Computed values

1. orthorhombic K4SnTe2Se2 (Pnma): r²SCAN+rVV10 electron density of states mass 0.46 m_e, effective density of conduction states at 300 K 7.9e+18 per cm³, distance to the next conduction band 0.11 eV, hole mass 1.5 m_e, hole density of states mass 1.4 m_e, effective density of valence states at 300 K 4.2e+19 per cm³
2. monoclinic BaSiP2 (C2/c): HSE theoretical band gap 1.4 eV
3. Sr2MgPaS5 (Cmc21): HSE theoretical least direct gap 1.81 eV
4. triclinic Sr4CuMn2O9 (P1): r²SCAN+U hole mass (along a) 7.7 m_e
5. triclinic C24H22Cl2CoN6O2 (P-1): r²SCAN+rVV10 electron mass (at 13° from the normal to the ac plane) 16 m_e
6. tetragonal VMnGa2 (P4/mmm): r²SCAN magnetisation 0.51 T, spin polarisation at Fermi level 16 %
7. BeBr2·H2O (Cmc21): r²SCAN + spin-orbit coupling valence spin splitting 0.00 meV, valence spin splitting coefficient α 0.11 eV Å, conduction spin splitting 0.00 meV
8. La4IrAl (F-43m): r²SCAN net spin moment (with spin-orbit coupling) 0.51 μB per formula unit